DFT results

crystal & space group & theory & remark & enthalpy of formation [eV atom⁻¹] & measured \\
\hline
HfMo$_{2}$Se$_{2}$Te$_{4}$ & #156 & PET-OMat-S (machine-learned potential) & doubtful: it includes the strain energy of another functional's geometry & -0.56 & - \\
Rh$_{4}$NiAgAl$_{6}$ & #12 & SOGGA11 & - & -0.80 & - \\
AuAg$_{4}$ & #71 & optPBE-vdW & - & -0.03 & - \\
NbAu3Ni & C2/c & N12 & doubtful: it includes the strain energy of another functional's geometry & -0.04 & - \\
Ni$_{3}$Sb & #194 & MACE-MPA-0 (machine-learned potential) & - & -0.13 & Ni3Sb (δ, Pmmn): formation enthalpy = -75.3 kJ/mol \\
C$_{6}$H$_{6}$ClN & #11 & r2SCAN+D3(BJ) & - & -0.11 & - \\
Cu$_{2}$PtNiAl$_{4}$ & #42 & MACE-MPA-0 (machine-learned potential) & - & -0.52 & - \\
Ir$_{3}$Al$_{3}$Si & #166 & DFT-PBEsol & - & -0.66 & - \\